ωB97X-D3(BJ) gives the transition state of the gas-phase reaction Hf(CH3)2Cp2 + cyclo[NHSiH2NHSiH2] → Hf(NHSiH2NHSiH2(cyclo[CHCHCHCHCH]))(CH3)2Cp (singlet path; second reactant: a molecular model of a silazane ring of two Si; surface modeled: silicon nitride) (remark: another of the model's groups binds in the highest saddle, which may lie too low) a Hf-C distance (breaking bond) of 2.71 Å, a Hf-C Mayer bond order (breaking bond) of 0.49, a Si-N distance (breaking bond) of 1.87 Å, a Si-N Mayer bond order (breaking bond) of 0.76, a Hf-N distance (forming bond) of 2.24 Å and a Hf-N Mayer bond order (forming bond) of 0.53.